[LDA] GeZr2O6 (Cm) (remark: doubtful: it includes the strain energy of another functional's geometry): enthalpy of formation = -3.1 eV/atom
[r²SCAN+rVV10] MgCaO2 (Pmmn): calculated direct band gap = 5.006 eV